Computed values

PBEsol gives Si$_3$C [P$\bar{4}$m2] (remark: doubtful: the cell and its end members may not have kept one structure) a mixing energy relative to C and Si in the Fd$\bar{3}$m structure of 235.1 meV atom⁻¹.